Computed values

## AlGaCu<sub>2</sub>O<sub>4</sub> (P-3m1), (11-20) face, d<sub>slab</sub> = 4.4 Å
PBEsol results
E<sub>vac</sub> − E<sub>CBM</sub>: 3.84 eV

## ilmenite-type magnesium metastannate
PBE results
max. Γ phonon freq. (computed cell): 598.4 cm⁻¹

## rhombohedral LaFeO3 (R-3c)
PBEsol results
total magnetic moment per atom: 0.67 μ_B/atom
measured: LaFeO3 (orthorhombic perovskite, Pnma): saturation moment per atom = 0.0088 μB (single crystal, in a saturating field, weak ferromagnetic moment of canted antiferromagnet, bulk)

## Ga<sub>3</sub>InSe<sub>4</sub> (Cm), nanosheet, 1-layer slab
HSE06@PBE results
remark: doubtful
E<sub>vac</sub> − E<sub>CBM</sub>: 3.80 eV

## tantalum pentoxide (Pmmn), (010) face, d<sub>slab</sub> = 13.1 Å
revPBE results
remark: doubtful: it includes the strain energy of another functional's geometry
surface formation energy: 0.51 J/m2

## Hf3ZrTi2N6 (P-1), neutral N vacancy (next to 3 Hf, 1 Ti and 2 Zr), 24-atom cell, from the pure elements
PBEsol results
ΔE<sub>f</sub>: 3.28 eV

## InAgKCsBr<sub>6</sub> (F-43m)
LDA results
max. Γ phonon freq. (computed cell): 191.2 cm⁻¹

## AgLi<sub>2</sub> (R3m), (11-20) face, d<sub>slab</sub> = 4.4 Å
PBE results
surface formation energy: 0.53 J/m2

## PdSn (Pnma), (010) surface, 5.9 Å film
PBEsol results
D(E) averaged from about 0.4 eV below to about 0.4 eV above E<sub>F</sub>: 0.489 states/eV per atom

## In4P2AsSb (Pm), neutral P-on-As antisite, 32-atom cell
HSE06 results
calculated electronic gap between occupied and empty levels: 0.068 eV

## CoFe<sub>2</sub> (Fmmm), (010) face, d<sub>slab</sub> = 9.9 Å
EAM (force field) results
surface formation energy: 1.66 J/m2

## Al<sub>6</sub>GaInAs<sub>8</sub> (P1)
PBEsol results
formation energy from the elements: -0.38 eV per atom

## Mo3Se4 (R-3m), sheet, 1 layer
PBE+D3(BJ) results
formation energy from the elements: -0.17 eV per atom

## Zn<sub>4</sub>S<sub>2</sub>SeTe (Cm)
PBE results
shortest interatomic contact: 2.356 Å

## PbCaBa<sub>2</sub>O (P4/mmm)
PBE+D3(BJ) results
formation energy from the elements: -1.45 eV per atom

## cobalt aluminide (C2/m), (010) face, d<sub>slab</sub> = 7.7 Å
PBE results
total magnetic moment per atom: 0.37 μ_B/atom